Crystal & Theory & Remark & lg(k$_{fwd}$/s⁻¹) at 200 °C & lg(k$_{fwd}$/s⁻¹) at 300 °C & lg(k$_{fwd}$/s⁻¹) at 400 °C & log10 of the backward rate constant in site⁻¹ s⁻¹ at 300 °C and unit coverages \\
\hline
dissociation of adsorbed PtF into adsorbed Pt and F on Pt(111) & harmonic transition-state theory on optB88-vdW//rev-vdW-DF2 & the same calculation in rev-vdW-DF2 missed its lab check on barriers & 0.9 & 2.9 & 4.3 & 11.0 \\